r²SCAN with the gap of HSE06, with independent particles predicts that Ga₂Al₃SeI₉ in R-3 has an Im(ñ) of the film at 193 nm of 1.30 and a film n at 193 nm of 2.21. HSE06 hybrid DFT predicts that BiSeCl in Pnma has a theoretical electronic band gap of 2.36 eV. r2SCAN meta-GGA predicts that ordered Hf₀.₅Zr₂.₅N₄ in R-3m has an atomic volume of 13.6 Å3/atom. r2SCAN meta-GGA predicts that Cs₂SmReN₄ in Pc has a mass per unit volume of 5.94 g/cc and a ΔE vs. competing phases of 20 meV per atom. r2SCAN meta-GGA gives ZnSc₈Hf₃Zr₄N₁₆ in R3m a theoretical electronic band gap of 0.00 eV. HSE06, on the structure from r²SCAN, of the electrons alone, at long wavelengths predicts that Gd9Ti6TaO28 in P1 has a refractive index of 2.164 and a birefringence Δn of 0.044. r2SCAN meta-GGA predicts that Pd₇Ge in Fm-3m has an E_form of -0.18 eV atom⁻¹. HSE06 hybrid DFT gives ZnPtO₃ in R3c a theoretical min. direct gap of 2.47 eV.